Calculations on In$_3$B$_2$As$_4$Sb (Cm) with r2SCAN meta-GGA yield a heat of formation of -0.02 eV/atom.